Al<sub>3</sub>Li<sub>3</sub>Ni<sub>2</sub>O<sub>8</sub> (space group C2/m) / r2SCAN+U / mass per unit volume: 4.36 g/cm^3 / energy relative to competing phases: 47 meV/atom
Ac<sub>2</sub>NSb (space group P2<sub>1</sub>/m) / r²SCAN / computed bandgap: 0.30 eV